Simulation summary

Task: estimate the r²SCAN+rVV10 result for the etch step (*NH)3SiF + HF(g) + HF(g) → (*NH)2SiF2 + *NH2 + HF(g) (HF breaking the Si-N back bond, with a second HF as the proton's relay; NH in place of three of the site's O neighbours) on hydroxylated (101) surface of α-cristobalite SiO2 with 4.9 single silanol groups nm⁻² (simulation cell with a 1.63 nm² cross-section parallel to the surface).
Answer: zero-point energy correction to the reaction energy, from separated reactants to separated products 0.13 eV

Q: What does r²SCAN+rVV10 give for the reaction OH* + aniline → NHPh* + H2O (surface group's replacement) on non-crystalline InGaZnO4 bearing 6.9 surface OH groups per nm² (calculated in a cell of 1.16 square nanometers) (remark: one patch of a glass that a learned potential made; other bonds change too)?
A: The zero-point energy correction to the reaction energy (separated reactants to separated products) is -0.05 eV.

Task: estimate the r²SCAN+rVV10 result for the reaction SiH2Cl* → SiH2* + Cl* (further dissociation; following SiH2Cl2 → SiH2Cl* + Cl*; the grafted Si is bonded to three W of the surface) on bare W(110) (1.13 nm² cell).
Answer: change in the calculated reaction energy on including ZPE 0.02 eV

Q: What does r²SCAN+rVV10 give for the etch step H(g) → H (on the site's neighbour N), with none of the surface's bonds parted (the first reaction of H• near the Si-N back bond (to *NH) of (*N)2(*NH)SiF) on amorphous Si3N4 with 4.3 × 10¹⁴ F/cm² and 4.3 × 10¹⁴ NH/cm² (near the site: one N that starts bonded to H at 1.01, Si at 1.69 and Si at 1.71 Å, 1.16 nm² cell) (remark: its edge-sharing tetrahedra may be unusually reactive; one patch of a glass that a learned potential made; one site of one small amorphous model; the surface is metastable, as it has a lower form)?
A: The ΔZPE_rxn (separated reactants → product) is 0.33 eV.

Task: estimate the r²SCAN+rVV10 result for the reaction Zn-O + H2O → Zn-OH + H-O of one molecule with one Zn-O bond in non-crystalline ZnSnO3 (one typical reaction site, bond length 1.99 Å, first shell of the attacked Zn: 4 O, of the leaving O: 4 Zn at 90°, 109° and 113° to the bond) (remark: a learned potential made the glass; other bonds change too; the energy may include a settling of the glass; the search may have missed a lower form).
Answer: zero-point contribution to the energy of reaction (referenced to the isolated molecule and pristine glass) 0.13 eV

Task: estimate the r²SCAN+rVV10 result for the ligand transfer Cl* + Htfac → tfac* + HCl (tfac = trifluoroacetylacetonate), which hands tfac to a top Hf atom (originally bonded to 4 O and 3 Cl) on m-HfO2(-111) chlorinated to 9.2 Cl per nm² (simulation cell with a 1.31 nm² cross-section parallel to the surface) (remark: a far lower form of the product probably exists; includes the strain of a crowded layer).
Answer: zero-point energy correction to the reaction energy, from separated reactants to separated products -0.12 eV

Q: What does r²SCAN+rVV10 give for the reaction Ga-O + HBr → Ga-Br + H-O of one molecule with one Ga-O bond in amorphous Ga2O3 (at one 2.01 Å bond picked as typical, with the attacked Ga bonded to 6 O, and the leaving O to 3 Ga at angles of 112° and 136° to the bond) (remark: a learned potential made the glass; other bonds change too; the molecule falls apart with no barrier; includes a lasting rearrangement of the glass)?
A: The zero-point contribution to the energy of reaction (referenced to the isolated molecule and pristine glass) is 0.18 eV.

Task: estimate the r²SCAN+rVV10 result for the reaction Si-N + HBr → Si-Br + H-N of one molecule with one Si-N bond in non-crystalline Si4O5N2 (one representative 1.73 Å bond, attacked Si coordinated by 3 O and 1 N, leaving N by 3 Si at 111° and 117° to that bond) (remark: a learned potential made the glass; the attacked bond doesn't fully break).
Answer: zero-point contribution to the energy of reaction (referenced to the isolated molecule and pristine glass) 0.16 eV

Task: estimate the r²SCAN+rVV10 result for the reaction B2H6 → H* + B2H5* (dissociative adsorption) on bare Pt(111) (1.07 nm² cell) (remark: its electronic state is in doubt; other bonds change too).
Answer: change in zero-point energy from the separated reactants to the product -0.17 eV

Task: estimate the r²SCAN+rVV10 result for the etch step HBr(g) → Br (on 1 Cu) + H (on 1 O), with the surface's Cu-Cu formed, and Cu-Cu parted (HBr splitting its H-Br bond, starting over Cu and O) on unpassivated Cu2O(111) surface (computational cell spanning 1.24 nm² in the surface plane) (remark: the surface is metastable, as it has a lower form).
Answer: ΔZPE_rxn (separated reactants → product) 0.15 eV

Task: estimate the r²SCAN+rVV10 result for the reaction Si-O + HCl → Si-Cl + H-O of one molecule with one Si-O bond in Si40O40N18C10H14 model of amorphous SiOCN with 11 at.% hydrogen (for one 1.62 Å Si–O bond selected for low transition-state energy, attacked Si coordinated by 3 O and 1 N, leaving O by 2 Si, Si–O–Si angle 111°) (remark: the glass is a bond-switching model; the attacked bond doesn't fully break).
Answer: zero-point contribution to the energy of reaction (referenced to the isolated molecule and pristine glass) 0.16 eV

Q: What does r²SCAN+rVV10 give for the reaction AsHC(CH3)3* → AsH2* + CH2C(CH3)2(g) (β-hydride elimination; the group's β H atom goes to the As atom that bore the alkyl) at the two atoms of one dimer (Si-AsHC(CH3)3 and Si-H) on otherwise H-covered Si(001)-2×1 (2.36 nm² cell)?
A: The zero-point energy correction to the reaction energy to the separated products is -0.19 eV.

Q: What does r²SCAN+rVV10 give for the etch step ClF3(g) → ClF (on 1 As) + 2 F (each on 1 Ga) (ClF3 breaking its Cl-F bond) on unpassivated GaAs(110) surface (computational cell spanning 1.35 nm² in the surface plane) (remark: a lower product lies off this path)?
A: The ΔZPE_rxn (separated reactants → product) is -0.01 eV.

Q: What does r²SCAN+rVV10 give for the reaction SiH2Cl* → SiH2* + Cl* (decomposition of an adsorbed fragment; the group's Cl moves to a surface Si atom that is three or more bonds from its site, and its Si atom bonds to a surface Si atom that is two bonds from its site) at the two atoms of one dimer (Si-SiH2Cl and Si-Cl) on otherwise clean Si0.5Ge0.5(001)-(2×1) coherently strained to Si (−2.0% strain) (cell cross-section 2.36 nm² parallel to the surface) (remark: a state with two lone dangling bonds may have a lower, spin-polarized form; one random arrangement of the alloy; the reference surface relaxed to a lower form)?
A: The change in the calculated reaction energy on including ZPE is 0.00 eV.

Task: estimate the r²SCAN+rVV10 result for the reaction Si2H5* → SiH2* + SiH3* (decomposition of an adsorbed fragment; the group's SiH3 moves to a surface Ge atom that is three or more bonds from its site, and its Si atom bonds to a surface Ge atom that is two bonds from its site) at the two atoms of one dimer (Ge-Si2H5 and Ge-H) on Ge(001)-(2×1), bare except at the reaction site (cell cross-section 2.56 nm² parallel to the surface) (remark: a state with two lone dangling bonds may have a lower, spin-polarized form; other bonds change too; the reference surface relaxed to a lower form).
Answer: change in the calculated reaction energy on including ZPE 0.01 eV

Q: What does r²SCAN+rVV10 give for the ligand transfer O* + SF4 → O-SF3* + F*, which hands F to a top Sc atom (originally bonded to 5 O) on bare bixbyite Sc2O3(111) surface (simulation cell with a 1.67 nm² cross-section parallel to the surface) (remark: the ligand ends on another atom)?
A: The ΔE_ZPE for the reaction, from isolated reactants to product is 0.02 eV.

Task: estimate the r²SCAN+rVV10 result for the reaction Si-H + HBr → Si-Br + H2 of one molecule with one Si-H bond in hydrogenated amorphous silicon, with 10% H (modelled as H12Si108) (at one 1.5 Å bond picked as typical, with the attacked Si bonded to 2 H and 2 Si, and the leaving H to 1 Si) (remark: a learned potential made the glass; some cells of the glass have a lower form; the molecule splits at another bond first).
Answer: ZPVE correction to the reaction energy (free molecule and guest-free glass as reactants, by-product released to the gas phase) -0.07 eV

Q: What does r²SCAN+rVV10 give for the reaction H2 → H* + H* (dissociative adsorption) on Nb(110) surface, no adsorbates or surface termination groups (cell cross-section 1.23 nm² parallel to the surface)?
A: The change in zero-point energy from the separated reactants to the product is 0.09 eV.

Task: estimate the r²SCAN+rVV10 result for the reaction W-O + HF → W-F + H-O of one molecule with one W-O bond in amorphous WO3 (at one 1.76 Å bond picked for a low product, with the attacked W bonded to 5 O, and the leaving O to 2 W at an angle of 126° to the bond) (remark: a learned potential made the glass; its cells are open ones, with large voids; the molecule falls apart with no barrier).
Answer: zero-point contribution to the energy of reaction (referenced to the isolated molecule and pristine glass) 0.11 eV

Task: estimate the r²SCAN+rVV10 result for the etch step *SH + *SH → *S + H2S(g) (H2S forming from SH and a neighbouring SH; once the site has reacted with 2 HF) on bare zinc-blende ZnS(110) (1.22 nm² cell) (remark: the initial surface has a lower form; the initial surface may have a lower form).
Answer: zero-point correction to the reaction energy to the separated products -0.08 eV

Q: What does r²SCAN+rVV10 give for the reaction Ti-O + HBr → Ti-Br + H-O of one molecule with one Ti-O bond in non-crystalline TiO2 (single reaction site picked for a low TS: breaking bond 1.92 Å, first shell of attacked Ti 5 O, first shell of leaving O 3 Ti, angles to the bond at leaving atom 101° and 131°) (remark: a learned potential made the glass; other bonds change too; the molecule falls apart with no barrier; the attacked bond doesn't fully break)?
A: The zero-point contribution to the energy of reaction (referenced to the isolated molecule and pristine glass) is 0.16 eV.

Q: What does r²SCAN+rVV10 give for the reaction Cl* + H* → HCl(g) (recombinative desorption) at two neighbouring top atoms (In-Cl and In-H) on otherwise H-covered InN(0001) (H on three top atoms in four, 1.30 nm² cell)?
A: The zero-point energy correction to the reaction energy to the separated products is -0.03 eV.

Task: estimate the r²SCAN+rVV10 result for the reaction In(CH3)3(g) → In(CH3)2* + CH3* (dissociative adsorption; In(CH3)2 goes to the P atom and CH3 to the Ga atom) at two bonded surface atoms (bare Ga and bare P) on bare GaP(110) (calculated in a cell of 1.25 square nanometers).
Answer: ZPE contribution to the product energy relative to the separated reactants 0.06 eV

Q: What does r²SCAN+rVV10 give for the reaction Al-O + H2 → Al-H + H-O of one molecule with one Al-O bond in amorphous Al3O3N (at one 1.9 Å bond picked for a low transition state, with the attacked Al bonded to 5 O, and the leaving O to 3 Al at angles of 122° and 145° to the bond) (remark: a learned potential made the glass; the molecule falls apart with no barrier)?
A: The zero-point contribution to the energy of reaction (referenced to the isolated molecule and pristine glass) is 0.27 eV.